DFT results

Task: estimate the DFT-HSE06 result for Ag2InSnSb2 (R3m) (-2.25% uniaxial strain along [0001]).
Answer: lowest optical phonon at the zone centre (negative if imaginary) 31.92 cm⁻¹

Q: What does PET-OMAD-S (machine-learned potential) give for Ag4Al (Immm) (at 15 GPa)?
A: The lowest optical phonon at the zone centre (negative if imaginary) is 72.67 cm⁻¹.

Q: What does rVV10 give for Ag2ZnSiO4 (Pc) (-1% uniaxial strain along [001])?
A: The calculated band gap is 0.5 eV.

Q: What does DFT-r2SCAN give for Si2GeO6 (Cc)?
A: The static permittivity is 5.